crystal & symmetry & case & method & result \\
\hline
Cd3Au4La & P4/mmm & - & DFT (PBEsol) & ΔEf -0.26 eV atom⁻¹ \\
PbBa2Te3 & P-3m1 & (0001) in-plane biaxial strain of +2% & DFT (PBEsol) & strain energy 4.048 meV per atom; average in-plane stress (σxx + σyy)/2 (tensile > 0) 0.840 GPa \\